crystal & space group & method & result \\
\hline
triclinic V$_3$P$_4$O$_{14}$ & P$\bar{1}$, triclinic & r2SCAN+U+rVV10 & electrons per atom (filled shells, V 3d) 3.2; band centre from the valence band top (filled shells, V 3d) -2.24 eV; electrons per atom (filled shells, P 3p) 1.0; band centre from the valence band top (filled shells, P 3p) -7.55 eV; electrons per atom (filled shells, O 2p) 4.9; band centre from the valence band top (filled shells, O 2p) -5.36 eV \\
cubic PdFe$_3$N & Pm$\bar{3}$m, cubic & r2SCAN meta-GGA & mean Bader charge (Fe) 0.78 e; mean Bader charge (Pd) -0.77 e; mean Bader charge (N) -1.56 e \\